With LAK, we obtain for ordered Ge0.5Sn0.5O2 (Cmmm) (+1.5% uniaxial strain along [010]) a calculated E_gap of 1.91 eV. With DFT (PBE), we obtain for LaScO3 (P3m1) a lowest zone-center optical phonon frequency (negative if imaginary) of 124.5 cm⁻¹. With DFT (PBE), we obtain for WSO6 (I4/mmm) (at 7.5 GPa) (remark: doubtful) a directional harmonic mean hole mass ⟨1/m_h*⟩⁻¹ of 1.424 m_e. Calculations on rock-salt SnP (Fm-3m) with DFT (r2SCAN) yield a density of states N(E) averaged over approximately E_F ± 0.2 eV of 0.304 states/eV per atom and a ⟨v_F⟩ of 14.35 10⁵ m/s.